Simulation summary

tetragonal ordered Mg₀.₅Zn₀.₅Se (P-4m2), Clᵢ defect, chemically ordered alloy / r²SCAN+rVV10 / nearest-neighbour distance d_NN of Cl (neighbour: Zn), charge 0: 2.42 angstrom
gaseous HfF2(OH), name: difluoro(hydroxo)hafnium / binary-encounter-Bethe (BEB) theory on G0W0 levels//ωB97X-D3(BJ) (remark: not checked against measurements) / peak electron-impact TICS: 8.76 Å² / electron energy at the ionization cross section maximum: 94 eV
the reaction SiCl3CH3* → SiCl2CH3* + Cl* on Ni/Si-terminated NiSi(010) (axes b < a < c) / harmonic transition-state theory on RPBE//rev-vdW-DF2 (remark: the reactant is unbound in this method, so this means little) / log10 of the forward rate constant in s⁻¹ at 200 °C: -0.7 / log10 of the forward rate constant in s⁻¹ at 300 °C: 1.5 / log10 of the forward rate constant in s⁻¹ at 400 °C: 3.1
amorphous InZnO_x (In/Zn = 5/1), In atom (with a share of the trapped electrons; neighbours O at 2.12, 2.15 and 2.18 Å; nearest metal Zn at 2.76 Å; 1.23 Å from the defect) at an O vacancy (charge 0; the missing O was bonded to 2 In and 1 Zn; nearest metals In at 1.2 Å, In at 2.1 Å, Zn at 2.2 Å, Zn at 3.1 Å and In at 3.4 Å) / r2SCAN (remark: such values missed their lab check, which had only other elements; a learned potential made the glass) / ¹¹⁵In nuclear quadrupole coupling constant (C_Q): 196 MHz / quadrupolar asymmetry parameter η_Q: 0.14
zinc-blende gallium phosphide, Sb_Ga defect, charge state +2 / r2SCAN / mean Bader charge per atom for 4 P atoms lying 2.5 Å from the defect center: -0.69 e / mean Bader charge per atom for 11 Ga atoms lying 3.9 Å from the defect center: 0.80 e
4-layer GaSe slab in the AbbA/BccB/CbbC/BccB stacking order, atomic planes listed from the bottom, A/B/C for anions and a/b/c for cations / HSE06 on r²SCAN+rVV10 geometries (remark: not checked against measurements) / ΔV (electrostatic potential averaged over atomic sites, layer 2 − layer 1, counted from the bottom): -7.9 mV / ΔV (electrostatic potential averaged over atomic sites, layer 3 − layer 2, counted from the bottom): 1.1 mV / ΔV (electrostatic potential averaged over atomic sites, layer 4 − layer 3, counted from the bottom): -8.5 mV
clean Si₀.₅Ge₀.₅(100)-p(2×2) with buckled dimers, C atom (bonded to 3 H and N; one of 4 alike) of intact adsorbed SiMe2(NMe2)2, θ = 0.82 nm⁻² / r²SCAN+rVV10 (remark: one random arrangement of the alloy; at best metastable, as a reacted form is lower) / shortest C–H bond length: 1.09 angstrom / longest C-H bond distance: 1.10 angstrom / C–N bond length: 1.45 angstrom / vertical position with respect to the top non-H surface atom prior to adsorption: 5.1 angstrom
Pt on Si's site with added H near the interface of SiO2 on Si0.75Ge0.25(001) strained to Si, depth in Si₀.₇₅Ge₀.₂₅ = 3.4 Å, relative to interface 1 / HISS (remark: one site in one model; not checked against measurements) / ε(+1/0) − E_VBM, Si₀.₇₅Ge₀.₂₅: 0.13 eV / ε(0/-1) − E_VBM, Si₀.₇₅Ge₀.₂₅: 0.41 eV
O on C's site near the interface of nitrided SiO2 on the polar faces of 4H-SiC, depth 6.8 Å into 4H-SiC measured from interface 1, the (0001) Si face of 4H-SiC facing nitrided SiO₂ / TASK (remark: one site in one model; shallow levels aren't counted) / equilibrium defect charge at E_F − E_V = 0, referenced to the 4H-SiC valence band: 2 e / thermodynamically stable charge state with the Fermi level at the 4H-SiC CBM: 0.00 e
amorphous HfO₂ with 6.7 OH groups/nm², Si atom (bonded to 3 H and N) of intact adsorbed SiH3(NMe2), θ = 0.84 nm⁻² / PBEsol ΔSCF on r²SCAN+rVV10 geometries (remark: not checked against measurements; one small patch, and a learned potential made the glass) / core-level Si 2p3/2 binding-energy shift (relative to Si bonded to 3 H and N in gaseous SiH3(NMe2)): -0.86 eV
bulk SiGe (F-43m) in which 1.56% of the germanium sites are occupied by beryllium (impurity density 3.7×10²⁰ cm⁻³), ordered alloy supercell, periodic charge-neutral doping, pristine r2SCAN lattice constants, SOC not included / LAK on r²SCAN geometries (remark: the same calculation in HSE06 missed its lab check) / computed energy gap change of the dopant-free host with an equal number of holes in a homogeneous neutralizing background: 0.015 eV / hole effective mass from the plasma frequency (undoped host in jellium, same p): 0.335 m₀ / unscreened plasma energy of the pristine host with as many holes and a uniform compensating background charge: 1.74 eV
acetylacetone (enol) adsorbed on chlorinated α-Al2O3(0001), with 5.1 terminal Cl and 5.1 bridging OH per nm², coverage 0.73 per nm², intact / HSE06-D3//r²SCAN+rVV10 (remark: not checked against measurements) / adsorption energy, defined as E(adsorbate/surface) − E(surface) − E(free adsorbate): -1.09 eV